DFT results

carbon on the silicon site near the interface of SiO₂ with the polar faces of 4H-SiC (model 3), 5.1 Å into the amorphous SiO2 from interface 1, the Si face, (0001), of 4H-SiC against SiO2, at a site bonded to 4 O | HSE06 hybrid DFT (remark: one site in one model; one charge is only metastable; this method missed its lab check; includes rebonding) | vertical level above valence band of 4H-SiC (charge -1 to 0): 0.45 eV | relaxation energy after the vertical transition (charge -1 to 0): 2.99 eV | mass-weighted displacement ΔQ between the charge states (0/-1): 12.4 amu^½ Å